wurtzite AlN (P63mc), Si on Al's site next to Y on Al's site, in its lowest form at each charge by DD-r2SCAN (remark: not checked against measurements) -> relaxation volume at charge -1, Fermi level at the top of the valence band 14.0 Å^3, relaxation volume for q = -1, EF at the CBM 7.0 Å^3, rate of change of the formation energy with equibiaxial tensile strain in (001), charge -1, Fermi level at the top of the valence band -402 meV/%, lowest slope of formation energy vs. tensile strain among defect orientations, uniaxial stress along [100], charge -1, Fermi level at the valence band maximum -183 meV/%, maximum strain derivative of the defect formation energy over orientations, uniaxial tension along [100], charge state -1, Fermi level at the VBM -91 meV/%
rhombohedral perovskite AlLaO3, complex formed by an O vacancy and a substitutional Ca impurity at the La site, ground-state configuration in each charge state by DFT-HSE06 (remark: rough, as the host's stress is far from linear; the pair may not be bound; not checked against measurements) -> relaxation volume at charge -1, Fermi level at the top of the valence band -3.1 Å^3, relaxation volume for q = -1, EF at the CBM -1.6 Å^3, rate of change of the formation energy with equibiaxial tensile strain in (001), charge -1, Fermi level at the top of the valence band 75 meV/%, lowest slope of formation energy vs. tensile strain among defect orientations, uniaxial stress along [100], charge -1, Fermi level at the valence band maximum -31 meV/%, maximum strain derivative of the defect formation energy over orientations, uniaxial tension along [100], charge state -1, Fermi level at the VBM 40 meV/%
Si2N2O (No. 36), Sb interstitial defect, ground-state configuration along the migration path by DFT-HSE06 (remark: a rival form or path lies close; not checked against measurements) -> relaxation volume at charge -1, Fermi level at the top of the valence band 18.7 Å^3, relaxation volume for q = -1, EF at the CBM 9.5 Å^3
Ru (No. 194), diffusion of interstitial S, S in 3-fold Ru coordination at the rate-determining saddle point for three-dimensional diffusion by DFT-r2SCAN (remark: rough, from a coarse k-mesh) -> relaxation volume 18.9 Å^3
TiC (No. 225), diffusion of interstitial O, in its stable configuration O displaces C and occupies its site, at the highest-energy transition state for 3D diffusion, O coordinated by 4 C and 4 Ti by DFT-r2SCAN (remark: rough, from a coarse k-mesh) -> relaxation volume 9.3 Å^3
rock-salt MgO, complex formed by a substitutional N impurity at the O site and a substitutional N impurity at the O site, ground-state configuration in each charge state by DFT-HSE06 (remark: not checked against measurements) -> relaxation volume at charge +3, Fermi level at the top of the valence band 22.2 Å^3, relaxation volume for q = +3, EF at the CBM 53.2 Å^3
C (Fd-3m), S on C's site next to interstitial C, in its lowest form at each charge by DD-r2SCAN -> relaxation volume at charge +1, Fermi level at the top of the valence band 16.7 Å^3, relaxation volume for q = +1, EF at the CBM 17.5 Å^3, biaxial strain coefficient of the defect formation energy ((001) plane, tensile positive), lowest value over all orientations, charge state +1, Fermi energy at the valence-band edge -1118 meV/%, maximum dE_f/dε over defect orientations for biaxial tensile strain in the (001) plane, q = +1, EF at the VBM -566 meV/%, lowest slope of formation energy vs. tensile strain among defect orientations, uniaxial stress along [110], charge +1, Fermi level at the valence band maximum -583 meV/%, maximum strain derivative of the defect formation energy over orientations, uniaxial tension along [110], charge state +1, Fermi level at the VBM -229 meV/%
fluorite CaF2, complex formed by a substitutional Na impurity at the Ca site and a substitutional Na impurity at the Ca site, ground-state configuration in each charge state by DFT-HSE06 (remark: the spin is unsure; not checked against measurements) -> relaxation volume in charge state 0 6.0 Å^3
ZrHfO4 (No. 7), complex formed by a substitutional Ta impurity at the Hf site and a substitutional Sr impurity at the Hf site, ordered alloy, lowest-energy configuration for each charge state by DD-r2SCAN (remark: not checked against measurements) -> relaxation volume at charge -1, Fermi level at the top of the valence band 10.6 Å^3, relaxation volume for q = -1, EF at the CBM 8.4 Å^3, rate of change of the formation energy with equibiaxial tensile strain in (001), charge -1, Fermi level at the top of the valence band -193 meV/%, dE^f/dε under [100] uniaxial tension, charge state -1, EF = EV -35 meV/%
ZrSiO4 (No. 141), complex formed by a substitutional P impurity at the Si site and a substitutional N impurity at the O site, ground-state configuration in each charge state by DFT-HSE06 (remark: not checked against measurements) -> relaxation volume at charge +1, Fermi level at the top of the valence band 0.6 Å^3, relaxation volume for q = +1, EF at the CBM 5.0 Å^3
zinc-blende ZnS (No. 216), complex formed by a S vacancy and a substitutional Cl impurity at the S site, ground-state configuration in each charge state by DFT-HSE06 (remark: the pair may not be bound; not checked against measurements) -> relaxation volume at charge +3, Fermi level at the top of the valence band 34.4 Å^3, relaxation volume for q = +3, EF at the CBM 64.7 Å^3, biaxial strain coefficient of the defect formation energy ((001) plane, tensile positive), lowest value over all orientations, charge state +3, Fermi energy at the valence-band edge -133 meV/%, maximum dE_f/dε over defect orientations for biaxial tensile strain in the (001) plane, q = +3, EF at the VBM -132 meV/%, lowest slope of formation energy vs. tensile strain among defect orientations, uniaxial stress along [110], charge +3, Fermi level at the valence band maximum -70 meV/%, maximum strain derivative of the defect formation energy over orientations, uniaxial tension along [110], charge state +3, Fermi level at the VBM -64 meV/%
zinc-blende GaAs, complex formed by a substitutional Se impurity at the As site and a substitutional Be impurity at the Ga site, ground-state configuration in each charge state by DD-r2SCAN -> relaxation volume in charge state 0 -9.8 Å^3, slope of the defect formation energy versus biaxial strain in the (001) plane (tensile positive) for charge state 0 53 meV/%, strain derivative of the defect formation energy for uniaxial stress along [110] (tensile strain positive), charge state 0, minimum over defect orientations 25 meV/%, rate of change of the formation energy with uniaxial-stress tensile strain along [110], q = 0, highest value over orientations 27 meV/%
hexagonal La2O3, S interstitial defect, ground-state configuration along the migration path by DFT-HSE06 (remark: a rival form or path lies close; not checked against measurements) -> relaxation volume at charge +2, Fermi level at the top of the valence band 20.4 Å^3, relaxation volume for q = +2, EF at the CBM 22.1 Å^3
4H-SiC, complex formed by a substitutional P impurity at the C site and a substitutional N impurity at the C site, ground-state configuration in each charge state by DFT-r2SCAN (remark: the pair may not be bound; not checked against measurements) -> relaxation volume at charge +2, Fermi level at the top of the valence band 9.3 Å^3, relaxation volume for q = +2, EF at the CBM 10.0 Å^3, rate of change of the formation energy with equibiaxial tensile strain in (001), charge +2, Fermi level at the top of the valence band -316 meV/%, dE^f/dε under [100] uniaxial tension, charge state +2, EF = EV -126 meV/%
monoclinic ZrO2 (P21/c), Ti on Zr's site next to interstitial F, in its lowest form at each charge by DFT-r2SCAN (remark: not checked against measurements) -> relaxation volume at charge -2, Fermi level at the top of the valence band 1.4 Å^3, relaxation volume for q = -2, EF at the CBM 1.1 Å^3
AuAl2 (Fm-3m), He migration by the interstitial mechanism, on the way He takes a site of Al and pushes that atom out, at the highest saddle for diffusion in three dimensions, He next to 1 Al and 1 Au, host Al displaced off the lattice sites by DFT-r2SCAN (remark: rough, from a coarse k-mesh) -> relaxation volume 11.4 Å^3
monoclinic HfO2, complex formed by a Li interstitial defect and a substitutional Lu impurity at the Hf site, ground-state configuration in each charge state by HSEsol (remark: not checked against measurements) -> relaxation volume in charge state 0 7.5 Å^3, slope of the defect formation energy versus biaxial strain in the (001) plane (tensile positive) for charge state 0 -130 meV/%, strain derivative of the defect formation energy under uniaxial tension along [100], charge state 0 -69 meV/%
α-Al2O3 (No. 167), complex formed by an O vacancy and a substitutional Zn impurity at the Al site, ground-state configuration in each charge state by DD-r2SCAN (remark: not checked against measurements) -> relaxation volume in charge state 0 3.2 Å^3
CoSi (P213), I trapped at a vacancy of Co, I next to 6 Co and 7 Si, one Si atom moved from its own site to a site of Co by DFT-r2SCAN (remark: rough, from a coarse k-mesh) -> relaxation volume 19.7 Å^3
zircon-type HfSiO4, complex formed by a substitutional N impurity at the O site and a substitutional La impurity at the Hf site, ground-state configuration in each charge state by DD-r2SCAN (remark: not checked against measurements) -> relaxation volume in charge state 0 20.2 Å^3
rutile SnO2 (No. 136), complex formed by a substitutional Sb impurity at the Sn site and a substitutional In impurity at the Sn site, ground-state configuration in each charge state by HSEsol (remark: not checked against measurements) -> relaxation volume in charge state 0 1.1 Å^3, slope of the defect formation energy versus biaxial strain in the (001) plane (tensile positive) for charge state 0 -13 meV/%, strain derivative of the defect formation energy under uniaxial tension along [100], charge state 0 -3 meV/%
c-In2O3, complex formed by a F interstitial defect and a substitutional Mo impurity at the In site, ground-state configuration in each charge state by DD-r2SCAN (remark: not checked against measurements) -> relaxation volume in charge state 0 1.4 Å^3
bcc W, Ni-vacancy complex, ground-state configuration along the migration path by RPBE (remark: the same calculation in PBEsol missed its lab check) -> relaxation volume -9.3 Å^3
RuO2 (P42/mnm), N trapped at a vacancy of Ru, N next to 1 O, one O atom moved from its own site to a site of Ru by DFT-r2SCAN (remark: run without spin, though r2SCAN would give the crystal moments; rough, from a coarse k-mesh) -> relaxation volume 2.1 Å^3